DFT results

compound, system, method, remark, result
β-Si3N4(0001) with 6.0 NH2 and 6.0 NH per nm², "band of the bend of NH bonded to two Si (mixed with the antisymmetric Si-N stretch of NH bonded to two Si; the higher in wavenumber of 2 such; 9 modes per cell), 1.5 nm² cell", DFT (PBEsol), "not checked against measurements; rough, from few k-points", "infrared intensity (per cell, summed over both in-plane directions) 1900 km/mol"
hydroxylated cubic bixbyite In2O3(111) at a bridging OH coverage of 3.4 per nm², "band of the rock of CH3 bonded to Si (the highest in wavenumber of 3 such; 3 modes per cell) at the reacting site after the step O-H* + SiMe3(NMe2) → O-SiMe3* + HNMe2, 1.8 nm² per periodic cell", DFT (PBEsol), not checked against measurements; the product may have lower forms, "infrared intensity (per cell, field normal to the surface) 11 km/mol"
α-cristobalite SiO2(101) slab bearing 4.9 NH2 per square nanometer of surface, "band of the C-H stretch of CH2 bonded to C and N (mixed with the antisymmetric C-H stretch of CH3 bonded to C; the higher in wavenumber of 2 such; one mode per cell) at the reacting site after the step N-H* + Hf(NEtMe)4 → N-Hf(NEtMe)3* + HNEtMe, 1.6 nm² per periodic cell", r2SCAN+rVV10, not checked against measurements; one of several forms of this termination; the product may have lower forms, "infrared intensity (per cell, field normal to the surface) 5.2 km/mol"
2×1-reconstructed (100) face of germanium with each row consisting of identically oriented OH–Ge–Ge–H dimers, "band of the Ge-O stretch of OH bonded to Ge and Hf (one mode per cell) at the reacting site after the step O-H* + HfCl4 → O-HfCl3* + HCl, 1.3 nm² per periodic cell", DFT (PBEsol), "not checked against measurements; the product may have lower forms; rough, from few k-points", "infrared intensity (per cell, summed over both in-plane directions) 69 km/mol"
H-terminated Si(100)-(2×1) (one H per dimer atom), "band of the bend of SiH bonded to Ru and three Si (the higher in wavenumber of 2 such; one mode per cell) at the reacting site after the step Si-H* + RuCp2 → Si-Ru(C5H5)* + CpH, 1.2 nm² per periodic cell", DFT (PBEsol), "not checked against measurements; the product may have lower forms; rough, from few k-points", "infrared intensity (per cell, summed over both in-plane directions) 560 km/mol"
bare AlN(10-10), "band of the rock of CH3 bonded to N (the 4th highest in wavenumber of 4 such; one mode per cell) at the reacting site after the step SiMe3(NMe2) → SiMe3* + NMe2*, 0.9 nm² cell", DFT (PBEsol), "not checked against measurements; the product may have lower forms; rough, from few k-points", "infrared intensity (per cell, summed over both in-plane directions) 1.4 km/mol"
hydroxyl-covered (0001) face of alpha-Al2O3 with 15.3 bridged OH groups/nm², "band of the O-H stretch of weakly hydrogen-bonded OH bonded to two Al and Mo (one mode per cell) at the reacting site after the step O-H* + O-MoF5* → (O)2MoF4* + HF (earlier: MoF6 binds at O-H and loses F as HF), 1.4 nm² per periodic cell", DFT (PBEsol), not checked against measurements; the product may have lower forms, "infrared intensity (per cell, field normal to the surface) 0.9 km/mol"
clean monoclinic HfO2(-111) surface, "band of the C-H stretch of CH3 bonded to N (the 3rd highest in wavenumber of 3 such; one mode per cell) at the reacting site after the step SiMe3(NMe2) → SiMe3* + NMe2*, 1.3 nm² per periodic cell", rev-vdW-DF2, not checked against measurements; the product may have lower forms, "infrared intensity (per cell, field normal to the surface) 8.2 km/mol"
adsorbate-free Ru(0001), "band of the in-plane vibration of H bonded to three Ru (2 modes per cell) at the reacting site before the step Cl* + H* → HCl (earlier: HCl dissociates at a bond to H), 1.0 nm² per periodic cell", DFT (PBEsol), not checked against measurements, "infrared intensity (per cell, field normal to the surface) 0.1 km/mol"
"amorphous Si2N2O with 1.7 NH2, 3.4 OH and 3.4 NH per nm²", "band of the Si-O stretch of OH bonded to Si (mixed with the motion of the slab's own bonds; the higher in wavenumber of 2 such; 3 modes per cell), 1.2 nm² cell", DFT (PBEsol), "not checked against measurements; one small patch, and a learned potential made the glass; rough, from few k-points", "infrared intensity (per cell, summed over both in-plane directions) 490 km/mol"
"Ta2O5 (amorphous, surface OH: 4.7 nm⁻²)", "band of the Ta-O stretch of OH bonded to Ta (the higher in wavenumber of 2 such; 3 modes per cell), 1.3 nm² per periodic cell", rev-vdW-DF2, "not checked against measurements; one small patch, and a learned potential made the glass", "infrared intensity (per cell, field normal to the surface) 120 km/mol"